Simulation summary

[HSE06+SOC] In0.125Ga0.875As0.4375P0.5625/Ge on a (110) Ge substrate (remark: this method failed a lab check: barrier for electrons): CBM of the second layer relative to the first layer = -0.133 eV
[HSE06+SOC] In0.375Al0.25Ga0.375As/In0.375Ga0.625As on InP(001): CBM of the second layer relative to the first layer = -0.261 eV, VBM of the first layer relative to the second layer = -0.135 eV, calculated band gap of the first layer = 0.997 eV, calculated band gap of the second layer = 0.602 eV
[HSE06+SOC] In0.5625Ga0.4375As0.3125P0.6875/In0.5625Al0.1875Ga0.25As on a (001) InP substrate: CBM of the second layer relative to the first layer = -0.157 eV, VBM of the first layer relative to the second layer = -0.0877 eV, calculated band gap of the first layer = 1.13 eV, calculated band gap of the second layer = 0.882 eV
[HSE06+SOC] In0.1875Ga0.8125As/In0.125Al0.8125Ga0.0625As0.8125P0.1875 on a (001) Al0.6875Ga0.3125As substrate: CBM of the second layer relative to the first layer = 0.353 eV, VBM of the first layer relative to the second layer = 0.570 eV, calculated band gap of the first layer = 1.03 eV, calculated band gap of the second layer = 1.95 eV
[HSE06+SOC] CdTe/Zn0.4375Cd0.5625Te on a (110) Zn0.4375Cd0.5625Te substrate: CBM of the second layer relative to the first layer = 0.132 eV, VBM of the first layer relative to the second layer = 0.137 eV, calculated band gap of the first layer = 1.23 eV, calculated band gap of the second layer = 1.50 eV
[HSE06+SOC] In0.0625Al0.9375N/Al0.625Ga0.375N on a (10−10) Al0.625Ga0.375N substrate: CBM of the second layer relative to the first layer = -0.136 eV, calculated band gap of the first layer = 4.89 eV, calculated band gap of the second layer = 4.62 eV
[HSE06+SOC] In0.1875Ga0.8125Sb/In0.0625Al0.9375Sb on a (001) InAs0.875Sb0.125 substrate: CBM of the second layer relative to the first layer = 0.603 eV, VBM of the first layer relative to the second layer = 0.446 eV, calculated band gap of the first layer = 0.404 eV, calculated band gap of the second layer = 1.45 eV
[HSE06+SOC] GaAs0.25Sb0.75/Al0.3125Ga0.6875As0.5Sb0.5 on a (001) InP substrate: CBM of the second layer relative to the first layer = 0.126 eV, VBM of the first layer relative to the second layer = 0.391 eV, calculated band gap of the first layer = 0.634 eV, calculated band gap of the second layer = 1.15 eV
[HSE06+SOC] AlSb/GaSb on a (001) In0.0625Ga0.9375Sb substrate: CBM of the second layer relative to the first layer = -0.484 eV, VBM of the first layer relative to the second layer = -0.475 eV, calculated band gap of the first layer = 1.50 eV, calculated band gap of the second layer = 0.538 eV [expt.: the interface of GaSb with AlSb: conduction band offset = 0.51 eV (in size, (100) face, AlSb on GaSb(100), photoemission), valence band offset = 0.4 eV (in size, superlattice, photoemission)]
[HSE06+SOC] Si0.875Ge0.125/Si0.1875Ge0.8125 on a (001) Si substrate: CBM of the second layer relative to the first layer = 0.267 eV, VBM of the first layer relative to the second layer = -0.718 eV, calculated band gap of the first layer = 1.02 eV, calculated band gap of the second layer = 0.571 eV
[HSE06+SOC] Zn0.4375Mg0.5625S0.875Se0.125/Zn0.5625Cd0.4375S on a (001) GaAs substrate: CBM of the second layer relative to the first layer = -0.679 eV, VBM of the first layer relative to the second layer = -0.343 eV, calculated band gap of the first layer = 3.62 eV, calculated band gap of the second layer = 2.60 eV
[HSE06+SOC] In0.9375Al0.0625As0.875Sb0.125/In0.6875Ga0.3125As0.6875Sb0.3125 on GaSb(001): CBM of the second layer relative to the first layer = 0.0720 eV, VBM of the first layer relative to the second layer = -0.169 eV, calculated band gap of the first layer = 0.250 eV, calculated band gap of the second layer = 0.153 eV